Simulation summary

| Compound | Symmetry | Case | Theory | Remark | Result |
|---|---|---|---|---|---|
| α-cristobalite SiO2(101) surface with 4.9 single silanol groups per nm² | - | band of the O-H stretch of weakly hydrogen-bonded OH bonded to Si (the higher in wavenumber of 2 such; one mode per cell) at the reacting site before the step Hf-O-H* + AlMe3 → Hf-O-AlMe2* + CH4 (earlier: HfCl4 binds at O-H and loses Cl as HCl, then H2O replaces the grafted group's Cl with OH, releasing HCl (three times)), slab model with a cell area of 1.6 nm² | PBEsol | such values missed their lab check in r2SCAN+rVV10 | ω_harm 3617 cm-1 |
| O/Ir(111) at θ = 1/4 ML, fcc hollow sites, (2×2) | - | band of the bend of CH bonded to two C and Pt (mixed with the C-C stretch of CH bonded to two C and Pt; the 4th highest in wavenumber of 6 such; one mode per cell) at the reacting site after the step Pt(MeCp)Me3 → C9H15Pt* + H* (Pt(MeCp)Me3 dissociates at a C-H bond of the ring's methyl), slab model with a cell area of 1.0 nm² | r2SCAN+rVV10 | such values missed their lab check in r2SCAN+rVV10; the product may have lower forms | ω_harm 1036 cm-1 |
| wurtzite AlN | P63mc | B on Al's site next to interstitial N, charge -1, Cs symmetry, local vibrational mode: the highest of 3, shared by the defect's N and B | r2SCAN | - | harmonic vibrational wavenumber 1192 cm-1; harmonic local-mode frequency with boron-10 substituted for the defect's boron-11 atom 1212 cm-1; localised-mode wavenumber in the harmonic approximation for ¹⁵N rather than ¹⁴N on the defect's N site 1172 cm-1; harmonic LVM frequency (¹⁵N instead of ¹⁴N on one atom 1.49 Å away from the defect nitrogen) 1187 cm-1 |
| uncovered (0001) face of cobalt | - | band of the skeletal bend at C bonded to two C, Co and N (the 3rd highest in wavenumber of 3 such; one mode per cell) at the reacting site after the step aniline → NHPh* + H* (aniline dissociates at a bond to H), slab model with a cell area of 0.8 nm² | PBEsol | such values missed their lab check in r2SCAN+rVV10; the product may have lower forms | ω_harm 461 cm-1 |
| H/Si(110) (H-capped everywhere but the reacting site) | - | band of the Si-H stretch of SiH bonded to three Si (2 modes per cell) beside the reacting site before the step SiH2Cl2(g) → SiHCl2* + H* (at two bonded surface atoms (bare Si and bare Si)), slab model with a cell area of 1.3 nm² | PBEsol | - | intensity-weighted mean harmonic frequency 2073 cm-1 |
| HfO2 | Pca21 | La on Hf's site next to N on O's site, charge +2, at a 3-fold site of O, C1 symmetry, local vibrational mode: the only one, mainly a stretch of O-N | PBEsol at r2SCAN's lattice | its lab check passed, but had no case like this | harmonic vibrational wavenumber 914 cm-1 |
| 2H-moly disulfide | - | complex of a substitutional C impurity at the S site and a substitutional C impurity at the S site, 2H polytype, at the measured lattice, charge 0, D3h symmetry, local vibrational mode: the 4th highest of 5, shared by the defect's C and C | r2SCAN | - | harmonic vibrational wavenumber 529 cm-1; wavenumber ν̃ in the harmonic approximation with both defect C atoms labelled with C-13 instead of C-12 513 cm-1 |
| zincblende indium monophosphide | - | complex of a substitutional B impurity at the In site and H in an interstitial position, charge +1, C3v symmetry, local vibrational mode: the 6th highest of 10, mostly of atoms other than the defect's H and B, in a phonon gap | r2SCAN | its lab check passed, but had no case like this | harmonic vibrational wavenumber 267 cm-1 |
| (0001) surface of β-Si3N4 bearing 6.0 NH2 and 6.0 NH per square nanometer | - | gain peak (mostly the bend of NH bonded to two Si) in the infrared difference spectrum (after less before, reacting groups only, field normal to the surface, 20 cm-1 line width) of the step N-H* + HfCl4 → N-HfCl3* + HCl, slab model with a cell area of 1.5 nm² | r2SCAN+rVV10 | such values missed their lab check in r2SCAN+rVV10; the product may have lower forms | ω_harm 1159 cm-1 |
| bare Mo(110) | - | band of the O-C stretch of CH3 bonded to O (one mode per cell) at the reacting site before the step OMe* → O* + CH3* (earlier: OMe is adsorbed alone), 1.1 nm² cell | PBEsol | such values missed their lab check in r2SCAN+rVV10 | ω_harm 1007 cm-1 |
| bixbyite In2O3 | Ia-3 | Si on In's site next to a vacancy of O, charge +3, C1 symmetry, local vibrational mode: the 2nd highest of 4 | r2SCAN | its lab check passed, but had no case like this | harmonic vibrational wavenumber 815 cm-1; harmonic vibrational frequency with silicon-30 substituted for the defect's silicon-28 atom 807 cm-1 |
| 2H-tungsten(IV) selenide | - | complex of a substitutional N impurity at the Se site and a Se monovacancy, 2H polytype, at the measured lattice, charge -1, C1 symmetry, local vibrational mode: the highest of 4 | r2SCAN | the ground state's spin is unsure | harmonic vibrational wavenumber 604 cm-1; localised-mode wavenumber in the harmonic approximation for ¹⁵N rather than ¹⁴N on the defect's N site 585 cm-1 |
| β-Ga2O3(010) with no adsorbed species | - | band of the antisymmetric Mo-O stretch of O bonded to Ga and Mo (mixed with the Ga-O stretch of O bonded to Ga and Mo; one mode per cell) at the reacting site after the step MoO2Cl2 → MoO2Cl* + Cl*, slab model with a cell area of 1.4 nm² | PBEsol | such values missed their lab check in r2SCAN+rVV10; other bonds also changed, which the equation doesn't show; the product may have lower forms | ω_harm 818 cm-1 |
| OH/H-terminated GaAs(110) (one OH on each surface Ga, one H on each surface As) | - | band of the Ga-O stretch of OH bonded to Ga (5 modes per cell) at the reacting site before the step O-H* + MoO2Cl2 → O-MoO2Cl* + HCl, slab model with a cell area of 1.4 nm² | rev-vdW-DF2 | - | intensity-weighted mean harmonic frequency 597 cm-1 |
| hydroxylated wurtzite ZnO(0001), with 5.6 bridging OH per nm² | - | band of the Zn-O stretch of OH bonded to Mo and Zn (one mode per cell) at the reacting site after the step O-H* + MoO2Cl2 → O-MoO2Cl* + HCl, 1.1 nm² cell | rev-vdW-DF2 | such values missed their lab check in r2SCAN+rVV10; the slab has an unscreened polarization field; the product may have lower forms | ω_harm 336 cm-1 |
| uncovered (0001) face of ruthenium | - | band of the rock of CH3 bonded to three Ru (the lower in wavenumber of 2 such; one mode per cell) at the reacting site after the step SiMe3* → SiMe2* + Me* (earlier: SiMe3(NMe2) dissociates at its bond to NMe2), slab model with a cell area of 1.0 nm² | PBEsol | such values missed their lab check in r2SCAN+rVV10; the product may have lower forms | ω_harm 413 cm-1 |
| bromellite (beryllium monoxide) | - | complex of an O monovacancy and H in an interstitial position, charge -1, Cs symmetry, local vibrational mode: the highest of 3 | r2SCAN | - | harmonic vibrational wavenumber 2381 cm-1; harmonic LVM frequency ω after D-for-H substitution at the defect 1711 cm-1 |
| uncovered (111) face of rhodium | - | gain peak (mostly the umbrella of CH3 bonded to Si) in the infrared difference spectrum (after less before, reacting groups only, field normal to the surface, 20 cm-1 line width) of the step SiMe3(NMe2) → SiMe3* + NMe2*, slab model with a cell area of 1.0 nm² | r2SCAN+rVV10 | such values missed their lab check in r2SCAN+rVV10; the product may have lower forms | ω_harm 1244 cm-1 |
| adsorbate-free TiN(100) | - | band of the antisymmetric Si-C stretch of CH3 bonded to Si (mixed with the rock of CH3 bonded to Si; N-Si stretch of Si bonded to three C and N; the higher in wavenumber of 2 such; one mode per cell) at the reacting site after the step SiMe3Cl → SiMe3* + Cl*, slab model with a cell area of 1.2 nm² | PBEsol | such values missed their lab check in r2SCAN+rVV10; the product may have lower forms | ω_harm 713 cm-1 |
| baddeleyite (zirconium(IV) oxide) | - | complex of a substitutional N impurity at the O site and a substitutional Y impurity at the Zr site, charge +4, at a 3-fold site of O, C1 symmetry, local vibrational mode: the 3rd highest of 3 | PBEsol at r2SCAN's lattice | its lab check passed, but had no case like this; the structure may be metastable in r2SCAN | harmonic vibrational wavenumber 874 cm-1 |
| h-BN | P63/mmc | Mg on B's site next to interstitial H, at the measured lattice, charge +1, C1 but nearly Cs symmetry, local vibrational mode: the only one, mainly a stretch of N-H | HSE06 | - | harmonic vibrational wavenumber 3446 cm-1 |
| zincblende cadmium(II) telluride | - | complex of a substitutional As impurity at the Te site and a substitutional P impurity at the Te site, charge +2, C1 symmetry, local vibrational mode: the 5th highest of 5 found about its light atoms, mostly of atoms other than the defect's P | r2SCAN | the defect has a further local mode, which wasn't calculated; may lie within the host's longitudinal optical band | harmonic vibrational wavenumber 168 cm-1 |
| amorphous InGaZnO4 with 6.9 OH per nm² | - | band of the O-H stretch of hydrogen-bonded OH bonded to two Zn (one mode per cell) at the reacting site before the step O-H* + O-AlCl2* → (O)2AlCl* + HCl (earlier: AlCl3 monomer binds at O-H and loses Cl as HCl), 1.2 nm² cell | r2SCAN+rVV10 | such values missed their lab check in r2SCAN+rVV10; one small patch, and a learned potential made the glass; other bonds also changed, which the equation doesn't show | ω_harm 3651 cm-1; harmonic vibrational frequency upon H-to-D isotopic substitution 2658 cm-1 |
| zinc-blende ZnS(110), with one H2S for each top Zn, a third of them split into SH and H | - | band of the scissor of SH2 bonded to Zn (2 modes per cell) at the reacting site after the step S-H* + HfCl4 → S-HfCl3* + HCl, 1.2 nm² cell | r2SCAN+rVV10 | the product may have lower forms | intensity-weighted mean harmonic frequency 1156 cm-1; harmonic vibrational frequency upon H-to-D isotopic substitution 829 cm-1 |
| wurtzite gallium mononitride | - | complex of a substitutional Li impurity at the Ga site and a substitutional Sn impurity at the Ga site, charge -1, Cs symmetry, local vibrational mode: the highest of 9, mostly of atoms other than the defect's Li | HSE06 at r2SCAN's lattice | may lie within the host's longitudinal optical band | harmonic vibrational wavenumber 771 cm-1 |
| clean (100) face of germanium with p(2×2)-ordered buckled dimers | - | band of the rock of CH3 bonded to Si (the highest in wavenumber of 3 such; 3 modes per cell) at the reacting site after the step SiMe3(NMe2) → SiMe3* + NMe2*, slab model with a cell area of 1.3 nm² | PBEsol | the product may have lower forms | intensity-weighted mean harmonic frequency 813 cm-1 |
| hydroxylated hexagonal La2O3(0001), with 10.0 OH per nm² | - | band of the rock of CH3 bonded to Si (the higher in wavenumber of 2 such; 3 modes per cell) at the reacting site after the step O-H* + SiMe3(NMe2) → O-SiMe3* + HNMe2, 1.2 nm² cell | PBEsol | such values missed their lab check in r2SCAN+rVV10; one of several forms of this termination; the product may have lower forms | intensity-weighted mean harmonic frequency 807 cm-1 |
| α-quartz GeO2 | P3121 | Si on Ge's site, charge 0, C2 symmetry, local vibrational mode: the 2nd highest of 10 | PBEsol at r2SCAN's lattice | its lab check passed, but had no case like this; may lie within the host's longitudinal optical band | harmonic vibrational wavenumber 988 cm-1 |
| hydroxyl-terminated α-Al2O3(0001) (15.3 μ-OH/nm²) | - | band of the symmetric Al-O stretch of O bonded to three Al (mixed with the rock of CH3 bonded to Al; one mode per cell) at the reacting site after the step O-SiMe3* + AlMe3 → O-AlMe2* + SiMe4 (earlier: SiMe3(NMe2) binds at O-H and loses NMe2 as HNMe2), slab model with a cell area of 1.4 nm² | PBEsol | such values missed their lab check in r2SCAN+rVV10; the product may have lower forms; less sure, as it couples to atoms that were held | ω_harm 603 cm-1 |